Q: What does PET-OMat-S (machine-learned potential) give for Hf3Si3N8 in Pm?
A: The lowest zone-center optical phonon frequency (negative if imaginary) is -123.5 1/cm.

Task: estimate the DFT (PBE) result for ordered Ge₀.₂₅Si₀.₇₅ in P4̄m2 ((100) in-plane biaxial strain of +2.4%).
Answer: lowest zone-center optical phonon frequency (negative if imaginary) 128.6 1/cm

Task: estimate the PET-OMAD-S (machine-learned potential) result for In₂GaP₃ in Imm2 (uniaxial strain ∥ [010]: -1.6%).
Answer: lowest zone-center optical phonon frequency (negative if imaginary) 63.14 1/cm

Q: What does DFT (PBE) give for MgV₂O₆ in C2/m?
A: The lowest zone-center optical phonon frequency (negative if imaginary) is 77.72 1/cm, the orientationally averaged electronic relative permittivity εr,∞ is 4.045 and the zero-frequency electronic refractive index (directional average) is 2.011.